Simulation summary

DFT (r2SCAN) predicts that tetragonal Cu8In [I4/mmm] has a lattice constant a of 7.800 Å, a unit cell dimension c of 3.702 Å, a density of 9.191 g cm⁻³, a mean NN distance of 2.502 Å and an average distance between Cu and its 12 nearest neighbours of 2.599 Å.
HSE06+D3(BJ) predicts that a two-dimensional crystal of monoclinic ordered GaTe0.5Se0.5 [C2/m] (2 layers) has an effective mass of electrons of 0.24 m0.
DFT (PBEsol) gives orthorhombic Co6PdPt3Ni6 [Fmm2] a ΔEf of -0.03 eV atom⁻¹.
DFT (r2SCAN) predicts that a substitutional Zn impurity at the In site in InSb (1 in 16) has a calculated electronic gap between occupied and empty levels of 0.000 eV.
WC gives a substitutional Lu impurity at the Cd site in černýite (Cu2CdSnS4) (1 in 4) a calculated largest spacing between adjacent energy levels near the Fermi level of 0.289 eV and a calculated electronic gap between occupied and empty levels of 0.000 eV. When undoped Cu2CdSnS4 (stannite, I-42m) is measured, the band gap is 1.29 eV (direct).
DFT (LDA) predicts that a substitutional Ta impurity at the vanadium site in tetragonal VAgGa [P4/nmm] (1 in 8) has a density of states N(E) averaged over approximately EF ± 0.4 eV of 0.515 states/eV per atom.
SG4 predicts that tetragonal PtCu4 [I4/mmm] has a density of states N(E) averaged over approximately EF ± 0.2 eV of 0.334 states/eV per atom.
r2SCAN+rVV10 gives a substitutional Bi impurity at the Sn site in tetragonal AgGaSnS4 [I-4] (1 in 5) a total spin moment per cell of 1 Bohr magnetons and a max. atomic spin moment ms of 0.155 Bohr magnetons.
DFT (PBEsol) gives Nb2WMo3 [Cmmm] a K0 of 254 GPa.
optPBE-vdW gives a (010)-oriented surface of monoclinic Pb5CdSe6 [C2/m] (19.1 Å film) an EA of 4.10 eV.
hybrid DFT (HSE06) gives a neutral vacancy on the Zn sublattice in tetragonal Zr2Cu2Zn [P4/mbm] (30-atom cell, from the pure elements) (remark: doubtful: it includes the strain energy of another functional's geometry) a formation enthalpy of 2.80 eV.
DFT (r2SCAN) predicts that bcc Ag has a density of states N(E) averaged over approximately EF ± 0.4 eV of 0.266 states/eV per atom, an elastic stiffness c11 of 95.07 GPa, an elastic stiffness c12 of 104.6 GPa and an elastic stiffness c44 of 57.71 GPa.
vdW-DF3-opt1 gives rhombohedral CaY2Al9 [R-3m] a density of states N(E) averaged over approximately EF ± 0.4 eV of 0.459 states/eV per atom.
SevenNet-0 (machine-learned potential) predicts that orthorhombic BaCaCoNaN [Imma] has an elastic-constant Debye temperature TD of 252.9 K.
WC predicts that the (100) surface of CdZn4O5 [I-4] (14.7 Å film) has a VBM depth below vacuum of 5.80 eV.
hybrid DFT (HSE06) gives a thin (010)-oriented layer of AuAg4Sn (about 9 Å thick (on the ordered crystal's own axes), with Ga for the outermost Sn) a calculated energy gap of 0.00 eV.